HSE06 on r2SCAN geometries predicts that an O atom (bonded to 1 In, 1 Ga and 1 Zn; to 2 In, 1 Ga and 1 Zn without the defect; 2.74 Å from the defect) at an O vacancy holding one H (charge +1; as H on metal; the missing O was bonded to 1 In, 2 Ga and 1 Zn; nearest metals Ga at 2.0 Å, Ga at 2.0 Å, Zn at 2.1 Å, In at 2.4 Å and Zn at 3.7 Å) in low-density a-InGaZnO4 (ρ = 5.24 g/cm³) (remark: such values missed their lab check; a learned potential made the glass; the structure isn't a minimum in HSE06) has a ¹⁷O QCC (C_Q) of 4.62 MHz.